Calculated properties

We ran DFT-r2SCAN on Al$_5$Cu (space group #164) and found that its density is 3.635 g/cm³, its mean distance to the nearest neighbour is 2.693 Å, its lattice constant a is 2.809 Å, its lattice constant c is 13.26 Å and its mean distance from the Cu site to its 6 nearest neighbours is 2.576 Å.
We ran DFT-PBEsol on CuGeS$_4$Sc (space group #82) and found that its elastic constant C13 is 38.53 GPa, its elastic constant C33 is 53.54 GPa, its elastic constant C44 is 18.30 GPa, its Poisson's ratio (Hill average) is 0.374, its longitudinal speed of sound in a polycrystal is 3.946 km/s and its transverse speed of sound in a polycrystal is 1.772 km/s.
When AsFrN$_2$ (space group #227) is calculated with PET-MAD-S 1.6 (machine-learned potential), the volume is 17 Å³ per atom.
When BrFK$_2$ (space group #166) is calculated with MS2, the calculated band gap is 4.6 eV.
When CdCuSi (space group F-43m) is calculated with DFT-HSE06 (remark: doubtful: it includes the strain energy of another functional's geometry), the formation energy is 0.3 eV per atom.
When PtS$_3$SeTi (space group #156) ((0001) plane strained biaxially by -1.6%) is calculated with r2SCAN+D3(BJ), the strain normal to the (0001) plane is 1.654 %.
We ran DFT-r2SCAN on Pb$_7$Se$_8$Sn (space group #225) and found that its formation energy is -0.6 eV per atom.
When AgIn$_2$LiS$_4$ (space group #82) is calculated with AM05, the mean electron effective mass is 0.20 electron masses.
When CaCdGe (space group #129) is calculated with DFT-r2SCAN, the lattice constant a is 4.401 Å, the lattice constant c is 7.346 Å, the density is 5.254 g/cm³, the mean distance to the nearest neighbour is 2.925 Å and the mean distance from Ge to its 9 nearest neighbours is 3.022 Å.
When Ba$_6$O$_8$Ti (space group #225) is calculated with DFT-PBEsol, the static dielectric constant is 68.
When CV$_4$ (space group #141) is calculated with optB88-vdW, the density of states within about 0.2 eV of the Fermi level is 0.738 states/eV per atom.
We ran DFT-r2SCAN on Ru$_6$TaW (space group #123) and found that its formation energy is -0.1 eV per atom.